Calculated properties

formula & functional & remark & result \\
\hline
single-atom O adsorbate on the Se face of unsupported Janus 2H MoSSe monolayer & rev-vdW-DF2 & not checked against measurements & formation enthalpy of the neutral defect with respect to O2(g) 0.27 eV \\
Nb substituting for Mo in an isolated 2H-MoS2 monolayer biaxially stretched by 2% & r2SCAN+rVV10 & not checked against measurements & formation energy of the neutral defect, referenced to bcc Nb and bcc Mo -0.73 eV \\
Sn-substitutional Sb in freestanding ML 1T-SnS2 & r2SCAN+rVV10 & a lower bound, as the guest's own compounds aren't counted; not checked against measurements & uncharged-defect formation energy (Sn-rich, μ_Sb from solid Sb) 1.28 eV; uncharged-defect formation energy (S-rich, μ_Sb from solid Sb) -0.10 eV \\
Sn on Ga's site in free-standing monolayer GaS & rev-vdW-DF2 & a lower bound, as the guest's own compounds aren't counted; not checked against measurements & E^f[D^0] at the Ga-rich limit, with α-Sn as the Sn reservoir 1.82 eV; E^f[D^0] at the S-rich limit, with α-Sn as the Sn reservoir 0.54 eV \\
Mn substitutional at the W site of freestanding single-layer 2H-WSe2 & rev-vdW-DF2 & its spin or shape changed in this method; a lower bound, as the guest's own compounds aren't counted; not checked against measurements & E^f[D^0] at the W-rich limit, with α-Mn as the Mn reservoir 1.32 eV; E^f[D^0] at the Se-rich limit, with α-Mn as the Mn reservoir -0.16 eV \\
Zr-substitutional Ti in freestanding ML 1T-ZrSe2 & r2SCAN+rVV10 & not checked against measurements & formation energy when neutral (from hcp Ti and hcp Zr) 0.99 eV \\
C_Se in free-standing monolayer InSe & rev-vdW-DF2 & not checked against measurements & formation energy when neutral (from graphite and solid Se) 4.65 eV \\
Si adatom on free-standing monolayer 2H-WS2 & rev-vdW-DF2 & not checked against measurements & formation energy when neutral (from diamond-structure Si) 3.29 eV \\